First-principles data

Q: What does optB88-vdW//rev-vdW-DF2 give for the reaction Si3H8* → SiH3SiH2* + SiH3* on Si-terminated C54-TiSi2(111) precovered with 1.7 C6H6 per nm² (1.82 nm² cell) (remark: the same calculation in rev-vdW-DF2 missed its lab check on clean surfaces' barriers; a pose with a barely broken bond is lower; an adsorbed state may be short-lived; it may split as it lands)?
A: The reaction barrier measured from the adsorbed reactant is 0.94 eV.

Task: estimate the r²SCAN ΔSCF on r²SCAN+rVV10 geometries result for a surface Si atom (bonded to N and 2 Si, and to F of the adsorbate; 1.6 Å below the adsorbate-free surface's top heavy atom) beside reacted XeF2 (split into Xe (with no bond to the surface) and 2 × F (on Si)) on Si(100)-(2×1), with one NH2 and one H on each dimer, and every NH2 on the same side of the row (coverage 0.85 per nm²) (remark: its lab check passed, but had no case like this; other products may be lower).
Answer: Si 2p3/2 binding energy (referenced to the vacuum level of the adsorbate-free surface, calibrated to one measured line) 104.88 eV, ΔE_B(Si 2p3/2) relative to the substrate line 1.64 eV, initial-state part of BE(Si 2p3/2) − BE(substrate Si 2p3/2) 0.85 eV and Si 2p3/2 final-state shift vs. the substrate line 0.79 eV

Q: What does rev-vdW-DF2 give for the reaction Al(acac)Cl2* → Al(acac)Cl* + Cl* on Al-terminated NiAl(100) (acac: acetylacetonate) (remark: this method missed its lab check)?
A: The TS energy vs. gas-phase reactant is -3.48 eV.

Q: What does transition-state theory with Eckart tunneling on PW6B95-D3(BJ)//ωB97X-D3(BJ) give for the gas-phase reaction Pt(CH3)2(cod) + BCl3 → Pt(CH3)Cl(cod) + BCl2CH3 (cod: 1,5-cyclooctadiene) (remark: not checked against measurements; a far lower saddle may exist)?
A: The log10(k_∞/cm³ molecule⁻¹ s⁻¹) at 100 °C is -18.4, the log10(k_∞/cm³ molecule⁻¹ s⁻¹) at 200 °C is -17.9, the log10(k_∞/cm³ molecule⁻¹ s⁻¹) at 300 °C is -17.6 and the log10(k_∞/cm³ molecule⁻¹ s⁻¹) at 400 °C is -17.3.

Task: estimate the r²SCAN+rVV10 result for a supported Re cluster (5 atoms) on clean TiO2(110) in the rutile structure (best structure from the search, no reaction with the substrate) (remark: this method missed its lab check; rests on an intact structure that is metastable against reacting with the surface; depends on the slab's thickness).
Answer: binding energy per atom relative to isolated adatoms (positive = bound) 2.44 eV and E_(N−1) + E_1 − E_N (adsorbed clusters and isolated adatom) 3.23 eV

Q: What does harmonic transition-state theory on rev-vdW-DF2 give for the reaction Sc(N(CH3)2)3* → Sc(N(CH3)2)2* + N(CH3)2* on Al/Sc-terminated Al3Sc(111) precovered with 15.3 Al per nm² (surface cell area 2.03 nm²) (remark: this method missed its lab check on clean surfaces' barriers; the surface itself rearranges; only an estimate, as no saddle converged; may be too fast, as any rise to the separated fragments isn't counted)?
A: The log10 of the fraction of gas-phase collisions with the surface that lead to reaction at 300 °C is 0.0.

Q: What does LAK on r²SCAN geometries give for a Zn atom (bonded to 4 O; to 5 O without the defect; 2.35 Å from the defect) at interstitial H (charge +1; as a hydroxyl; nearest metals Zn at 2.3 Å, In at 2.5 Å, In at 2.6 Å, In at 2.8 Å and In at 2.9 Å) in amorphous In-Zn-O with In:Zn = 1:2 (remark: such values missed their lab check; a learned potential made the glass)?
A: The ⁶⁷Zn NMR quadrupolar coupling parameter C_Q is 19.2 MHz.

Task: estimate the HSE06 on r²SCAN geometries result for a Ga atom (bonded to 4 O; 3.03 Å from the defect) at an O vacancy with one H 2.6 Å away (charge -1; as H on metal; the missing O was bonded to 2 In and 1 Ga; the metals nearest to the vacant site are Ga at 1.6 Å, In at 1.9 Å, In at 2.0 Å, Ga at 3.6 Å and In at 3.7 Å) in amorphous In-Ga-O with In:Ga = 1:1 (remark: such values missed their lab check; a learned potential made the glass; metals trap two of the electrons, and in HSE06 such forms are almost never as stable as charge +1).
Answer: quadrupole interaction constant C_Q of the ⁷¹Ga nucleus -8.4 MHz